Computed values

[GGA-PBEsol] tetragonal CaRhN (No. 131): DOS within ~0.2 eV of E_F = 0.461 states/eV per atom
[HSE] orthorhombic W2Ru5Ni (No. 38), (001) in-plane biaxial strain of -2%: DOS within ~0.2 eV of E_F = 0.398 states/eV per atom
[HSE] monoclinic Ni8AgAu (No. 10): DOS within ~0.2 eV of E_F = 0.230 states/eV per atom, spin polarization near E_F = -15.99 %, maximum site-projected spin moment = 1.123 Bohr magnetons
[GGA-PBEsol] rhombohedral LaLuSbBi (No. 160): DOS within ~0.2 eV of E_F = 0.168 states/eV per atom, Fermi velocity averaged over the Fermi surface = 6.217 10⁵ m/s